Computed values

trigonal Ag$_2$MgSi$_2$Y (space group P$\bar{3}$m1) by PET-OMat-S (machine-learned potential) → bulk elastic modulus 79 GPa
tetragonal TaZn$_2$ (space group I4/mmm) by PET-OMAD-S (machine-learned potential) → bulk elastic modulus 141 GPa
monoclinic BaCd$_2$Cs$_2$O$_4$ (space group C2/m) by PBEsol → bulk elastic modulus 43 GPa
rhombohedral ordered Mg$_{0.5}$Cd$_{0.5}$CuO$_2$ (space group R3m) by SevenNet-l3i5 (machine-learned potential) → bulk elastic modulus 111 GPa
monoclinic ordered MgSiP$_{1.5}$As$_{0.5}$ (space group C2) by PET-OMAD-S (machine-learned potential) → bulk elastic modulus 69 GPa
rhombohedral LaSeTeY (space group R3m) by PBEsol → bulk elastic modulus 71 GPa
orthorhombic AlGa$_4$In$_2$N$_7$ (space group Imm2) by PET-OMAD-S+D3(BJ) (machine-learned potential) → bulk elastic modulus 173 GPa
monoclinic Cl$_2$La$_2$O$_6$SSe (space group Pm) by PBEsol → bulk elastic modulus 40 GPa